Simulation summary

* CaTe2O5 in P21/c, gap: HSE06, wavelength: 589, thickness: 500: an independent-particle absorption spectrum with spin-orbit coupling (r2SCAN, with HSE06's shift) calculated SOC-included offset of the absorption edge above Eg 0.18 eV, index of refraction at λ = 589 nm with spin–orbit interaction 1.99, optical birefringence at λ = 589 nm with spin-orbit interaction 0.130